At the r2SCAN meta-GGA level, Ca2Sb2O7 (Imma) shows a static dielectric constant of 16.6.